Calculations on CGe<sub>7</sub> [#156] with SevenNet-0 (machine-learned potential) (remark: doubtful: it relaxed to a cell whose proportions differ from the given one's by over 8%) yield a shear modulus (Hill average) of 19.13 GPa, a Young's modulus (Hill average) of 52.01 GPa, an elastic constant C11 of 75.97 GPa, an elastic constant C12 of 50.21 GPa, an elastic constant C13 of 46.54 GPa and an elastic constant C33 of 128.9 GPa.